compound; case; method; remark; adsorption energy (negative if bound) [eV]
SrCp2 adsorbed on hydroxylated α-Al2O3(0001), with 15.3 bridging OH per nm²; molecular adsorption, coverage 0.73 nm⁻²; ωB97M-V//r²SCAN+rVV10; not checked against measurements; -1.83
O2 adsorbed on germanium (100)-(2×1) with one OH and one H on every dimer, the OH groups lined up on the same side of the row; molecular adsorption, coverage 0.78 nm⁻²; ωB97M-V//r²SCAN+rVV10; "not checked against measurements; at best metastable, as a reacted form is lower in r2SCAN+rVV10; a bond of the surface opens"; -0.64